Calculated properties

| formula | case | method | transverse in-plane strain ε_trans [%] |
|---|---|---|---|
| Ge2SeTe | 2D slab, +2% uniaxial strain in its plane, at right angles to a shortest lattice vector | r2SCAN+rVV10 | -0.777 |
| WTaSe4 | 2D slab, +0.5% uniaxial strain in its plane, at right angles to a shortest lattice vector | DFT (PBE) | -0.098 |
| SnZrS2Se2 | 2D slab, -1% uniaxial strain along a shortest lattice vector | DFT (PBEsol) | 0.248 |
| PtHfS2Te2 | 2D slab, +0.75% uniaxial strain along a shortest lattice vector | DFT (PBE) | -0.123 |
| Mo2SSe3 | 2D slab, -1% uniaxial strain in its plane, at right angles to a shortest lattice vector | DFT (PBEsol) | 0.225 |
| MoTe2 | sheet, -2% uniaxial strain in its plane, at right angles to a shortest lattice vector | DFT (PBE) | 0.809 |
| BO2N | sheet, -0.5% uniaxial strain in its plane, at right angles to a shortest lattice vector | DFT (PBEsol) | -0.001 |
| WReS3Se | sheet, -3% uniaxial strain in its plane, at right angles to a shortest lattice vector | DFT (PBE) | 3.759 |
| P | sheet, -0.8% uniaxial strain along a shortest lattice vector | DFT (PBEsol) | 0.785 |
| SnHfS2Se2 | 2D slab, +2% uniaxial strain in its plane, at right angles to a shortest lattice vector | DFT (r2SCAN) | -0.411 |
| SnHfSe4 | 2D slab, -2% uniaxial strain along a shortest lattice vector | DFT (PBE) | 0.440 |
| Sn2Zr2SSe7 | 2D slab, +1.2% uniaxial strain in its plane, at right angles to a shortest lattice vector | DFT (PBEsol) | -0.423 |